Calculated properties

* PbSrFeBiO6 (space group F-43m), constrained to the BaSrFeBiO6 lattice: DFT-PBEsol max. atomic spin moment m_s 2.438 μ_B
* KLiNb2O6 (space group R32): DFT-PBEsol conduction-band effective mass 0.48 m0
* Pt2Ni2SiGe3 (space group Pm), +3.6% uniaxial strain along [010], other dimensions held: RPBE density of states N(E) averaged over approximately E_F ± 0.2 eV 0.351 states/eV per atom
* LiIn3 (space group Pm-3m): DFT-PBEsol (remark: without LO-TO splitting) highest-frequency Γ mode without LO–TO splitting 226 cm^-1
* Zr2Pt2S4Te3Se, isolated sheet: DFT-PBE (remark: doubtful) density of states N(E) averaged over approximately E_F ± 0.2 eV 0.300 states/eV per atom
* HfWSiPd (space group Pmmm): DFT-PBE ρ_calc 12.78 g/cc, mean nearest-neighbour (NN) spacing 2.739 Å, a 3.477 Å, b-axis lattice constant 4.233 Å, length of lattice vector c 4.385 Å, average Pd-site bond length (14 nearest neighbors) 2.950 Å
* CdZnSSe (space group P3m1): DFT-PBE (remark: without LO-TO splitting) highest-frequency Γ mode without LO–TO splitting 281 cm^-1
* MnS (space group P63/mmc): DFT-PBE a 3.545 Å, length of lattice vector c 5.932 Å, ρ_calc 4.476 g/cc, mean nearest-neighbour (NN) spacing 2.527 Å, d_min(Mn–first shell) 2.527 Å, first-shell Mn bond distance (max.) 2.527 Å; vs measured: MnS (alabandite, Fm-3m): density 4.05 g/cm³ (calculated from X-ray cell)
* Hf4Ni7Ge6 (space group Im-3m): PET-OMat-S (machine-learned potential) arithmetic mean of the Voigt and Reuss shear moduli 54.46 GPa, modulus of elasticity (Hill average) 146.8 GPa, c11 230.1 GPa, c12 125.3 GPa, c44 55.88 GPa, polycrystalline Poisson's ratio ν (Hill average) 0.347
* Sn2SeS3 (space group R-3m): DFT-PBEsol volume 23.9 Å3/atom
* BeLa2P2Te (space group P-6m2): GW (G0W0 from PBE) theoretical lowest direct band-gap energy E_dir 2.658 eV
* YSbTe2Se, sheet: DFT-PBE (remark: doubtful) EA 4.69 eV
* Hf3ZrO8 (space group I-42m), +2% uniaxial strain along [001]: DFT-PBEsol volume 11.0 Å3/atom
* BiSb3Se2Te4, isolated sheet: hybrid DFT (HSE06) E_vac − E_VBM 5.43 eV
* WRuC (space group R3m): PET-MAD-S 1.6 (machine-learned potential) volume 11.6 Å3/atom
* GeSi5N8 (space group Pm), +1% (010) biaxial strain, out-of-plane dimension fixed: GFN1-xTB (tight binding) theoretical lowest direct band-gap energy E_dir 3.802 eV
* In2ScAlN4 (space group Cm), +2% uniaxial strain along [100], other dimensions held: WC (remark: doubtful) reciprocal of the direction-averaged inverse hole effective mass 1.408 m0
* Fe2GeS2Se (space group Pc), -2.4% [001] uniaxial strain: AM05 (remark: doubtful) reciprocal of the direction-averaged inverse hole effective mass 0.551 m0
* SrAgNiAs2 (space group I-4m2), +2% (001) biaxial strain, out-of-plane dimension fixed: MACE-MPA-0 (machine-learned potential) minimum optical phonon frequency ω_min at the Γ point (imaginary modes negative) -40.47 cm^-1
* W4Se7Te (space group P3m1), (0001) plane strained biaxially by -2.4%: PBE+D3(BJ) volume 19.6 Å3/atom
* Hf2S (space group P63/mmc), (11-20) plane strained biaxially by +0.75%: PW91 density of states N(E) averaged over approximately E_F ± 0.2 eV 0.426 states/eV per atom
* hexagonal WC (space group P-6m2), -4.5% (0001) biaxial strain, out-of-plane dimension fixed: DFT-PBEsol (remark: without LO-TO splitting) highest-frequency Γ mode without LO–TO splitting 695 cm^-1
* WVS2Te2 (space group P3m1): DFT (LDA) net magnetic moment μ 0.10 μB per atom
* NaInZr2O6 (space group P4/mmm): DFT (r2SCAN) theoretical lowest direct band-gap energy E_dir 0.704 eV